Simulation summary

crystal & space group & case & method & remark & result \\
\hline
Cs₂NbBr₂I₄ & C2/m & (110) surface, film thickness 6.8 Å & DFT-PBEsol & - & E_vac − E_F 3.73 eV \\
CaRuAsF & P4/nmm & (100) surface, film thickness 8.1 Å & DFT-r2SCAN & - & DOS within ~0.2 eV of E_F 0.316 states/eV per atom \\
NbSn₂S₆ & C2/m & - & r2SCAN+D3(BJ) & - & DOS within ~0.2 eV of E_F 0.218 states/eV per atom \\
Cd₇S₆Se & P1 & point defect Hg_{Cd} (site 4 of 7), 1 in every 14 substituted & DFT-HSE06 & doubtful: it includes the strain energy of another functional's geometry & substitution energy E_sub 1.06 eV \\